DFT results

According to DFT-r2SCAN, a Ga atom (neighbours O at 1.84, 1.87 and 1.89 Å; H at 1.60 Å; nearest metal Zn at 2.72 Å; 1.6 Å from the defect) at interstitial H (charge -1; as H on metal; nearest metals Ga at 1.6 Å, Zn at 1.8 Å, Zn at 2.9 Å, Ga at 3.1 Å and Zn at 3.5 Å) in am-InGaZnO4 (remark: such values missed their lab check; a learned potential made the glass; usually not the lowest form at this charge; includes a lasting rearrangement of the glass) has a ⁷¹Ga quadrupolar coupling constant C_Q of 13.3 MHz and an EFG tensor asymmetry of 0.68.